{"formula": "CaIn2SiO6", "sg": "Cc", "case": "-3.6% biaxial strain in the (001) plane", "xc": "PET-OMAD-S (machine-learned potential)", "volume [Å³/atom]": 12.4}
{"formula": "SrPdAl2", "sg": "P21/m", "xc": "HSE06 hybrid DFT", "computed band gap [eV]": 0.00}